* β-NOTa in P21/c, Y atom occupying a Ta lattice site, 1 of 8 replaced: DFT-HSE06 lattice constant a 5.113 Å, b-axis length 5.146 Å, c-axis length 5.111 Å, average distance from the dopant site to its 7 nearest neighbors 2.321 Å, lattice volume change on a per-atom basis 4.562 %
* GaLa6Sn2, (10-10) film, ~7 Å thick, indexed on the ordered crystal's axes, outermost La replaced by Ce: DFT (LDA) calculated bandgap 0.00 eV
* hexagonal Co5FeGe3 in P63/mcm, neutral Ge on the Fe site, 36-atom simulation cell: DFT-r2SCAN N(E) within ~0.4 eV of EF 0.664 states/eV per atom, spin polarization around the Fermi energy -52.15 %, net spin magnetisation per cell 27.34 μ_B, max. atomic spin moment ms 2.775 μ_B
* tetragonal Cu2NbZn3 in P4/mmm, (110) facet, d_slab = 8.0 Å: r2SCAN+SOC work function 4.38 eV
* orthorhombic LiInS2 (lithium thioindate) in Pna21, neutral Li on the In site, 32-atom simulation cell: DFT-HSE06 calculated maximum bandgap in the neighbourhood of the Fermi energy 2.511 eV, calculated E_LUMO − E_HOMO 0.112 eV, net spin magnetisation per cell 2 μ_B, max. atomic spin moment ms 0.431 μ_B; vs lab value: undoped LiInS2 (orthorhombic, Pna21): band gap = 3.57 eV
* trigonal Co2Fe7 in P-3m1: PBEsol+DMFT long-time d-shell moment in the paramagnet (maximum over sites) 2.165 μ_B, maximum instantaneous local moment of a d shell 2.541 μ_B
* AuInTe2 in Pbcn: HSE06+D3(BJ) calculated maximum bandgap in the neighbourhood of the Fermi energy 1.736 eV, calculated E_LUMO − E_HOMO 1.736 eV
* tetragonal ordered AlP0.5Sb0.5 in I-42d, (110) facet, d_slab = 8.2 Å: DFT-HSE06 surface energy per unit area 0.76 J/m2
* monoclinic Sc2Te4Y in C2/m, (001) facet, d_slab = 19.2 Å: OFR2 N(E) within ~0.2 eV of EF 0.533 states/eV per atom
* hR24-tungsten triboride: SevenNet-0 (machine-learned potential) VRH shear modulus G 117.1 GPa, polycrystalline Young's modulus (Hill) 309.3 GPa, elastic constant C11 493.6 GPa, elastic constant C12 241.0 GPa, elastic constant C13 198.0 GPa, elastic constant C33 365.6 GPa
* Fe3Co2PtNi6 in Pmm2: DFT-r2SCAN N(E) within ~0.4 eV of EF 0.545 states/eV per atom, spin polarization around the Fermi energy -48.65 %, max. atomic spin moment ms 3.179 μ_B
* monoclinic C4HfW3 in C2/m, (010) facet, d_slab = 4.7 Å: DFT-r2SCAN average nearest-neighbor distance ⟨dNN⟩ 2.087 Å, vertical distance between the film's topmost and bottommost nuclei 3.164 Å, minimum interatomic distance 2.035 Å
* orthorhombic ordered Sc0.75Al0.25N in Pmmn, (010) facet, d_slab = 11.1 Å: vdW-DF-C09 IP 3.70 eV
* tetragonal CdSTe2Zn2 in I-4m2, neutral Cd on the Zn site, 30-atom simulation cell: GW (G0W0 from r2SCAN) calculated maximum bandgap in the neighbourhood of the Fermi energy 1.664 eV, calculated E_LUMO − E_HOMO 1.664 eV
* monoclinic ZrSi2 (zirconium disilicide) in C2/c: r2SCAN+rVV10 N(E) within ~0.4 eV of EF 0.246 states/eV per atom
* cubic Cs2I6Ta in Fm-3m: DFT (LDA) N(E) within ~0.2 eV of EF 1.023 states/eV per atom